Simulation summary

harmonic transition-state theory on RPBE//rev-vdW-DF2 run on the reaction MoH2Cp2* → MoH2(cyclo[CCHCHCHCH])(Cp)* + H* on Mo(110) precovered with 11.4 H per nm², 1.75 nm² cell (remark: an adsorbed state may be short-lived; the barrier may be far too high, as the path may not begin at the reactant's lowest pose; may be too fast, as any rise to the separated fragments isn't counted) finished: log10(k_1/s⁻¹), forward step, T = 200 °C = 5.7, log10(k_1/s⁻¹), forward step, T = 300 °C = 7.1, log10(k_1/s⁻¹), forward step, T = 400 °C = 8.0
PBEsol run on perovskite SrTiO3 with 1 Ti replaced by Zr in a supercell of 4 formula units, (110) layer biaxially strained by 0%, P1 space group (remark: not checked against measurements; for one orientation of the dopants) finished: elastic strain energy relative to the stress-free state = 2.8 meV per formula unit, ⟨σ_∥⟩ (tension positive) = -0.7 GPa